Calculated properties

* clean monoclinic HfO₂(-111) slab, surface Hf atom (bonded to 6 O, and to C of the adsorbate; 1.4 Å below the adsorbate-free surface's top heavy atom) beside intact adsorbed Pt(MeCp)Me3, θ = 0.76 nm⁻²: PBEsol ΔSCF on r2SCAN+rVV10 geometries (remark: its lab check passed, but had no case like this; less sure for a transition metal in a compound) Hf 4f7/2 chemical shift referenced to the substrate's own Hf 4f7/2 line 0.06 eV